Simulation summary

Task: estimate the r2SCAN+rVV10 result for a 5-layer stack of WS2 in AbA CaC AbA BcB CbC stacking (site letters run upward through the stack, cations lowercase and anions uppercase) (remark: not checked against measurements).
Answer: difference in mean electrostatic potential at the atomic sites (layer 5 minus layer 4, counted from the bottom) -7.5 mV and areal density of electrons transferred upward from layer 4 to layer 5 0.05 ×10¹² cm⁻²

Task: estimate the r2SCAN+rVV10 result for a 5-layer stack of WSe2 in AbA BcB CbC AcA CaC stacking (sites lettered from the bottom, anions in capitals) (remark: not checked against measurements).
Answer: difference in mean electrostatic potential at the atomic sites (layer 5 minus layer 4, counted from the bottom) -6.8 mV and areal density of electrons transferred upward from layer 4 to layer 5 0.11 ×10¹² cm⁻²

Task: estimate the r2SCAN+rVV10 result for a 7-layer stack of MoS2 in AbA BcB CaC AbA BcB CaC AbA stacking (sites lettered from the bottom, anions in capitals) (remark: not checked against measurements).
Answer: difference in mean electrostatic potential at the atomic sites (layer 5 minus layer 4, counted from the bottom) -56.9 mV, areal density of electrons transferred upward from layer 4 to layer 5 1.78 ×10¹² cm⁻², difference in mean electrostatic potential at the atomic sites (layer 6 minus layer 5, counted from the bottom) -56.8 mV, areal density of electrons transferred upward from layer 5 to layer 6 1.77 ×10¹² cm⁻², difference in mean electrostatic potential at the atomic sites (layer 7 minus layer 6, counted from the bottom) -62.3 mV and areal density of electrons transferred upward from layer 6 to layer 7 1.83 ×10¹² cm⁻²

Q: What does r2SCAN+rVV10 give for a 5-layer stack of BN in Ab Ba Ac Cb Bc stacking (site letters run upward through the stack, cations lowercase and anions uppercase) (remark: not checked against measurements)?
A: The difference in mean electrostatic potential at the atomic sites (layer 5 minus layer 4, counted from the bottom) is -22.5 mV and the areal density of electrons transferred upward from layer 4 to layer 5 is 0.17 ×10¹² cm⁻².